BaSnCl4 (P4/mmm) | DFT-PBEsol | minimum optical phonon frequency ω_min at the Γ point (imaginary modes negative): -46.19 cm⁻¹ | ε_∞ (isotropic average): 4.097 | n_avg (long-wavelength limit, mean over directions): 2.024 | birefringence (n_e − n_o): -0.059
BaAu3Ni2 (P6/mmm) | DFT-PBEsol | minimum optical phonon frequency ω_min at the Γ point (imaginary modes negative): 68.70 cm⁻¹
CuTlSe2 (P-4m2) | BEEF-vdW | minimum optical phonon frequency ω_min at the Γ point (imaginary modes negative): 39.22 cm⁻¹
Ca2Hf2Ni11Pd (I4/mmm) | SevenNet-0 (machine-learned potential) | minimum optical phonon frequency ω_min at the Γ point (imaginary modes negative): 79.68 cm⁻¹
Mo3S4Se2 (Cm) | PET-MAD-S 1.6+D3(BJ) (machine-learned potential) | minimum optical phonon frequency ω_min at the Γ point (imaginary modes negative): 110.5 cm⁻¹
2H-lead iodide | r2SCAN+rVV10 | minimum optical phonon frequency ω_min at the Γ point (imaginary modes negative): 59.24 cm⁻¹
La2Cr2C3 (C2/m) | PET-OMat-S (machine-learned potential) | minimum optical phonon frequency ω_min at the Γ point (imaginary modes negative): 80.95 cm⁻¹
HgCdSeTe (R3m) | PET-OMat-S (machine-learned potential) | minimum optical phonon frequency ω_min at the Γ point (imaginary modes negative): 22.03 cm⁻¹
BaFI (P4/nmm), on the lattice of BaFBr | DFT-PBEsol | minimum optical phonon frequency ω_min at the Γ point (imaginary modes negative): 75.37 cm⁻¹ | ε_∞ (isotropic average): 4.224 | n_avg (long-wavelength limit, mean over directions): 2.055 | birefringence (n_e − n_o): -0.055
TiMoCo8Al2 (P3m1) | DFT-PBEsol | minimum optical phonon frequency ω_min at the Γ point (imaginary modes negative): 56.63 cm⁻¹
ordered In0.5Al0.5Sb (R3m), (0001)-plane biaxial strain: -2% | DFT (r2SCAN) | minimum optical phonon frequency ω_min at the Γ point (imaginary modes negative): 41.32 cm⁻¹
ordered CdSe0.8Te0.2 (I4/mmm) | MACE-MPA-0 (machine-learned potential) | minimum optical phonon frequency ω_min at the Γ point (imaginary modes negative): 24.80 cm⁻¹